## a free-standing (111) film of 10 cation layers cut from polar orthorhombic (Pca21) Hf0.5Zr0.5O2, polar axis c, Hf and Zr in alternate planes, with 1 × (OH⁻ added on the positive face and H⁺ added on the negative face) per 45 Å² cell
r2SCAN+rVV10 results
remark: not checked against measurements
spacing between cation layers 7 and 8 (counted from the polarization's positive face): 2.948 Å
spacing between cation layers 8 and 9 (counted from the polarization's positive face): 2.953 Å
spacing between cation layers 9 and 10 (counted from the polarization's positive face): 2.937 Å